Computed values

compound; symmetry; method; calculated E_gap [eV]
tetragonal SnBi2S2Te2; I-4m2; HSE; 0.00